Calculated properties

## (010) orthorhombic PdSi surface, d_slab = 5.2 Å
PBEsol results
WF: 4.65 eV